Q: What does r²SCAN+U give for Nd3MoO7 [P212121]?
A: The C44 is 69.7 GPa, the C55 is 95.7 GPa and the C66 is 55.1 GPa.

Q: What does r2SCAN give for Sc2CoRh [P4/mmm]?
A: The ρλ along the worst axis is 19.4 ×10⁻¹⁶ Ω m² and the transport spin polarization is 12 %.